Simulation summary

Ru3NbSi2 (P4/mmm), Ni substitutional on Ru (13-fold site), 1 of 12 replaced by r²SCAN => density of states within about 0.4 eV of the Fermi level 0.449 states/eV per atom
Sc3HfZr2Ir6 (Cmmm) by optB88-vdW => density of states within about 0.4 eV of the Fermi level 0.617 states/eV per atom
Mo6PtNi (P4/mmm), Nb substituting for Mo (next to 8 Mo and 4 Ni), 1 in 24 by SG4 => density of states within about 0.4 eV of the Fermi level 0.919 states/eV per atom
Sn4AsSeS2 (P2/m), neutral antisite S on the As sublattice, 32-site supercell by GGA-PBEsol => density of states within about 0.4 eV of the Fermi level 0.319 states/eV per atom
Hf3Ba3As5P (Cm) by r²SCAN => density of states within about 0.4 eV of the Fermi level 0.147 states/eV per atom, shear modulus (Hill average) 44.23 GPa, Young's modulus (Hill average) 109.7 GPa, energy of mixing from BaHfAs2 and BaHfP2 in the R-3m structure 1.402 meV/atom, Poisson's ratio (Hill average) 0.240, longitudinal speed of sound in a polycrystal 4.261 km/s
Pt2LaCa2 (I4/mmm) by r²SCAN => density of states within about 0.4 eV of the Fermi level 0.602 states/eV per atom
Y3Fe4Si4 (I-42m) by GGA-PBEsol => density of states within about 0.4 eV of the Fermi level 0.860 states/eV per atom
GaPd2Mg (Fm-3m), In substitutional on Mg, 1 of 8 replaced by GGA-PBEsol => density of states within about 0.4 eV of the Fermi level 0.388 states/eV per atom
YRhSb (F-43m) by GGA-PBEsol => density of states within about 0.4 eV of the Fermi level 0.923 states/eV per atom
BiIn (P4/nmm), P substitutional on Bi, doped with 12.5% phosphorus by HSE => density of states within about 0.4 eV of the Fermi level 0.287 states/eV per atom
MoNbHf4C4N2 (C2) by GGA-PBEsol => density of states within about 0.4 eV of the Fermi level 0.358 states/eV per atom, energy of mixing from Hf4NbMoN6 and Hf4NbMoC6 in the Amm2 structure -1.258 meV/atom
ZnCo2ScGe2 (P-3m1), Al substitutional on Co, 1 of 12 replaced by r²SCAN => density of states within about 0.4 eV of the Fermi level 0.633 states/eV per atom
ordered Ba0.5Sr0.5Ge (Pmc2_1), La substitutional on Ba, 1 of 8 replaced by r2SCAN+rVV10 => density of states within about 0.4 eV of the Fermi level 0.421 states/eV per atom
Hf3CN2 (P4/mmm), neutral vacant N site (site 1 of 3), 48-site supercell by r²SCAN => density of states within about 0.4 eV of the Fermi level 0.250 states/eV per atom
Al2Pt7CaBa2 (R-3m), neutral vacant Al site, 48-site supercell by r²SCAN => density of states within about 0.4 eV of the Fermi level 0.377 states/eV per atom
Ga3InN2As2 (Cmm2) by MS1 => density of states within about 0.4 eV of the Fermi level 0.118 states/eV per atom
NbFe2Te3 (P21/m) by DFT-LDA => density of states within about 0.4 eV of the Fermi level 0.671 states/eV per atom, spin polarisation near the Fermi level -28.15 %, largest spin moment on one atom 2.291 μB
BaSrRhO3 (C2/m), N substituting for O (site 2 of 3), 1 in 18 by r²SCAN => density of states within about 0.4 eV of the Fermi level 0.484 states/eV per atom
Ga2Pd7Sc (I4/mmm) by HSE => density of states within about 0.4 eV of the Fermi level 0.155 states/eV per atom
PtY5Te4 (Fmmm) by GGA-PBEsol => density of states within about 0.4 eV of the Fermi level 0.567 states/eV per atom
IrTaSi (Pnma), Al substitutional on Si, 1 of 8 replaced by r2SCAN+SOC => density of states within about 0.4 eV of the Fermi level 0.331 states/eV per atom
Heusler GaRu2V, neutral antisite Ga on the vanadium sublattice, 32-site supercell by GGA-PBEsol => density of states within about 0.4 eV of the Fermi level 0.412 states/eV per atom
A15 SnNb3 (Pm-3n), Sb substitutional on Nb, 1 of 24 replaced by HSE => density of states within about 0.4 eV of the Fermi level 0.651 states/eV per atom
Y3Ru2Al9 (Immm), Ge substituting for Al (8-fold site), 1 in 18 by BEEF-vdW => density of states within about 0.4 eV of the Fermi level 0.410 states/eV per atom
Ga2Al2N3As (P1) by PBEsol+D3(BJ) => density of states within about 0.4 eV of the Fermi level 0.053 states/eV per atom
AgPdLa2Ge2 (P-6m2), Au substitutional on Ag, doped with 25% gold by r²SCAN (remark: doubtful) => density of states within about 0.4 eV of the Fermi level 0.550 states/eV per atom
Ni6PtPd3Co6 (Fmm2) by GGA-PBEsol => density of states within about 0.4 eV of the Fermi level 1.262 states/eV per atom, spin polarisation near the Fermi level -68.35 %, largest spin moment on one atom 1.814 μB, energy of mixing from Co3Pt2Ni3 and Co3Pd2Ni3 in the Pmmm structure -1.911 meV/atom
Sc3Pd2Ga4 (P-6) by optB88-vdW => density of states within about 0.4 eV of the Fermi level 0.409 states/eV per atom
HfCrP (P-62m) by vdW-DF => density of states within about 0.4 eV of the Fermi level 0.658 states/eV per atom
Zr2FeSi2 (C2/m), neutral Fe vacancy, 30-atom cell by DFT-LDA => density of states within about 0.4 eV of the Fermi level 0.663 states/eV per atom
ZnNi2Ca2 (Immm), neutral antisite Ca on the Zn sublattice, 40-site supercell by HISS => density of states within about 0.4 eV of the Fermi level 0.341 states/eV per atom
ZnSr (Pnma), neutral interstitial C atom, 32-site supercell by PBEsol+D3(BJ) => density of states within about 0.4 eV of the Fermi level 0.807 states/eV per atom